Computed values

formula, space group, case, theory, calculated Eg^dir [eV]
BaSrCdF6, No. 44, -, LDA, 4.562
Sr4As2HBr, No. 166, -, MS1, 2.017
NaIn2I3, No. 71, "(010) plane strained biaxially by -4.5%, remaining dimensions unchanged", HSE06, 2.215
CdMg2S2Se, No. 160, at 4 GPa, evGW0@r²SCAN, 3.296